Calculated properties

rSCAN run on Mg2PI [P3m1] finished: volume = 30.6 Å³ per atom